First-principles data

W on Hf's site near the interface of amorphous HfO2 on monolayer WSe2 (5.9 Å into the amorphous HfO2 from interface 1, at a site bonded to 7 O) was studied in HSE06+D3(BJ) (remark: one site in one model; this method missed its lab check), where its A_iso(183W) of the atom with the highest spin population, q = -1 equals -127.9 MHz.

Within HSE06+D3(BJ), tungsten on the hafnium site near the a-HfO₂/1L-WS₂ interface (d = 2.8 Å from interface 1 into a-HfO₂, local coordination 6 × O) (remark: one site in one model; this method missed its lab check) is found to have an A_iso(183W) of the atom with the highest spin population, q = +1 of -142.6 MHz.